Calculated properties

formula  space group  system  method  remark  result
aluminum nitride  -  Si$_{\mathrm{Al}}$ defect, μ$_{tot}$(q = 0) = 1 μB, μ$_{tot}$(q = -1) = 0 μB  HSE06  one charge is never the lowest (negative U)  configuration-coordinate difference ΔQ between the q = 0 and q = -1 equilibrium geometries 2.64 amu^½ Å; largest atomic displacement between the 0 and -1 charge states 0.43 Å
β-silicon nitride  -  nearest-neighbor Vac$_{\mathrm{Si}}$–Vac$_{\mathrm{N}}$ pair, N site in a shell of 3 Si, mean radius 1.73 Å, charge states 0 and -1 with net moments of 1 μB and 0 μB respectively, the -1 state being metastable  HISS  -  configuration-coordinate difference ΔQ between the q = 0 and q = -1 equilibrium geometries 1.33 amu^½ Å; largest atomic displacement between the 0 and -1 charge states 0.14 Å
alpha-quartz silica  -  Ir$_{\mathrm{Si}}$ defect, μ$_{tot}$(q = +2) = 1 μB, μ$_{tot}$(q = +1) = 0 μB  HISS  -  configuration-coordinate difference ΔQ between the q = +2 and q = +1 equilibrium geometries 4.03 amu^½ Å; largest atomic displacement between the +2 and +1 charge states 0.33 Å
4H-silicon carbide  P6$_{3}$mc  Fe$_{\mathrm{i}}$ defect, spin magnetic moments of 0 and 1 μB in charge states +2 and +1, respectively, metastable in charge state +1  HISS  a lower electronic state was found  configuration-coordinate difference ΔQ between the q = +2 and q = +1 equilibrium geometries 0.84 amu^½ Å; largest atomic displacement between the +2 and +1 charge states 0.07 Å
monoclinic HfO2  P21/c  N on O's site, on the O site with 3 Hf neighbours at a mean 2.08 Å, net spin 1 μB at charge +4 and 0 μB at charge +3, in a metastable form at charge +3  HSE06  it has rearranged away from the named sites; one charge is never the lowest (negative U)  configuration-coordinate difference ΔQ between the q = +4 and q = +3 equilibrium geometries 3.47 amu^½ Å; largest atomic displacement between the +4 and +3 charge states 0.32 Å
β-gallium oxide  -  C$_{\mathrm{i}}$ defect, μ$_{tot}$(q = +2) = 0 μB, μ$_{tot}$(q = +1) = 1 μB  HISS  one charge is never the lowest (negative U)  configuration-coordinate difference ΔQ between the q = +2 and q = +1 equilibrium geometries 2.38 amu^½ Å; largest atomic displacement between the +2 and +1 charge states 0.15 Å
gallium nitride  -  W$_{\mathrm{i}}$ defect, spin magnetic moments of 2 and 1 μB in charge states +2 and +1, respectively, metastable in charge state +1  HISS  -  configuration-coordinate difference ΔQ between the q = +2 and q = +1 equilibrium geometries 2.31 amu^½ Å; largest atomic displacement between the +2 and +1 charge states 0.17 Å
diamond cubic Si  Fd-3m  Au on Si's site next to interstitial H, net spin 1 μB at charge +1 and 2 μB at charge 0  DD-r2SCAN  the spin is unsure  configuration-coordinate difference ΔQ between the q = +1 and q = 0 equilibrium geometries 1.24 amu^½ Å; largest atomic displacement between the +1 and 0 charge states 0.07 Å
monoclinic zirconia  -  Ru$_{\mathrm{Zr}}$ defect, spin magnetic moments of 1 and 0 μB in charge states -3 and -4, respectively, metastable in charge state -3  r2SCAN  one charge is never the lowest (negative U)  configuration-coordinate difference ΔQ between the q = -3 and q = -4 equilibrium geometries 7.73 amu^½ Å; largest atomic displacement between the -3 and -4 charge states 0.95 Å
gallium phosphide  -  W$_{\mathrm{Ga}}$ defect, μ$_{tot}$(q = +1) = 2 μB, μ$_{tot}$(q = 0) = 1 μB  r2SCAN  -  configuration-coordinate difference ΔQ between the q = +1 and q = 0 equilibrium geometries 0.97 amu^½ Å; largest atomic displacement between the +1 and 0 charge states 0.03 Å
interstitial H near the interface of SiO2 on Si(001) under 1.5% biaxial tension  -  0.4 Å into the amorphous SiO2 from interface 1, bonded to 1 Si at charge +1, bonded to 1 H at charge -1  HSE06  one site in one model; one charge is only metastable; includes a wider rearrangement of the stack; the defect moves or rebonds away from this site; not converged with the cell's size; its depth differs with its charge; this method missed its lab check; includes rebonding  configuration-coordinate difference ΔQ between the +1 and -1 charge states 11.9 amu^½ Å
corundum (alumina)  -  Ca$_{\mathrm{Al}}$ defect, μ$_{tot}$(q = +2) = 3 μB, μ$_{tot}$(q = +1) = 2 μB  DD-r2SCAN  the spin is unsure  configuration-coordinate difference ΔQ between the q = +2 and q = +1 equilibrium geometries 2.43 amu^½ Å; largest atomic displacement between the +2 and +1 charge states 0.20 Å